Compound & Space group & Case & Theory & Remark & Result \\
\hline
tetragonal Zr4CoNi & No. 97 & - & mBEEF & - & calculated band-gap energy 0.0 eV \\
trigonal PbMnWO6 & No. 149 & ↑↑↓↓ spin order & r2SCAN & - & magnetic moment 0.0 μB per atom \\
monoclinic InBiS2 & No. 13 & - & PET-MAD-S 1.6 (machine-learned potential) & without LO-TO splitting & top zone-centre optical mode 319 cm^-1 \\
Ru4CoAl5 & P4/mmm & on the lattice of Cu4CoAl5 & rMS-RPBEl & - & DOS near EF (about ±0.2 eV) 0.650 states/eV per atom \\
monoclinic bismuth diselenide (BiSe2) & No. 12 & under uniaxial strain of -3.6% in the [010] direction, other dimensions fixed & r2SCAN+D3(BJ) & - & hole effective mass mh* harmonically averaged over directions 0.245 m_e; strain energy 8.803 meV per atom; uniaxial tensile stress (negative in compression) -2.852 GPa \\
monoclinic InAlCl6 & No. 5 & - & rev-vdW-DF2 & without LO-TO splitting & top zone-centre optical mode 365 cm^-1 \\
monoclinic PbAs & No. 12 & - & HSE06 & - & DOS near EF (about ±0.4 eV) 0.132 states/eV per atom \\
InAl3AsSb3 & Pmm2 & - & PBEsol & - & K0 54 GPa \\
TlYbS2 & P63/mmc & on the lattice of CsYbS2 & HSE06 & - & K0 30 GPa \\
BaRh3Ni2 & P6/mmm & - & PET-OMat-S (machine-learned potential) & - & cell volume per atom 17 Å³/atom \\
tetragonal Ag4SeF2 & No. 139 & - & M06-SX & - & calculated min. direct gap 3.347 eV \\
tetragonal Mo2CrRhN & No. 123 & - & PBEsol+DMFT & - & calculated band-gap energy 0.0 eV \\
orthorhombic SrCuO2 & - & uniaxial strain ε = -3.6% along [001] & LDA & - & DOS near EF (about ±0.2 eV) 0.177 states/eV per atom \\
rhombohedral Ti2VNi3 & No. 166 & under uniaxial strain of +2% in the [1-100] direction, other dimensions fixed & vdW-DF2 & - & DOS near EF (about ±0.2 eV) 1.449 states/eV per atom \\
monoclinic BaSrPb2Te4 & No. 10 & - & PBEsol & - & transverse acoustic velocity vT in polycrystalline form 1.779 km/s; ΘD (elastic) 178.0 K \\
orthorhombic TiTaCu5Pt & No. 25 & -3.6% biaxial strain parallel to (001), zero out-of-plane strain & HSE06 & - & calculated band-gap energy 0.0 eV \\
orthorhombic In2C3P6 & No. 65 & - & MS0 & - & DOS near EF (about ±0.4 eV) 0.321 states/eV per atom \\
orthorhombic Y2Rh2Co & No. 71 & pressure: 15 GPa & SevenNet-l3i5 (machine-learned potential) & - & cell volume per atom 18 Å³/atom \\
Ag2InAsTe4 & I-4 & - & HSE06 & - & cell volume per atom 34 Å³/atom \\
trigonal Co6PtGe4 & No. 156 & +3% equibiaxial strain in (0001) & r2SCAN & doubtful: this method may have relaxed the cell to another structure than the given one & cell volume per atom 13 Å³/atom \\
tetragonal AgTlSiSe4 & No. 82 & - & PBEsol & - & heat of formation -0.3 eV/atom \\
trigonal Hf3ZrS2Se6 & No. 156 & - & r2SCAN0 & - & calculated band-gap energy 2.0 eV \\
triclinic Zn2Si2PSb2As & No. 1 & P1 ordering, 50% unlike pairs & rMS-RPBEl & - & calculated band-gap energy 0.5 eV \\
orthorhombic Ag2GeSSe2 & No. 36 & - & HSE06 & - & calculated min. direct gap 1.396 eV \\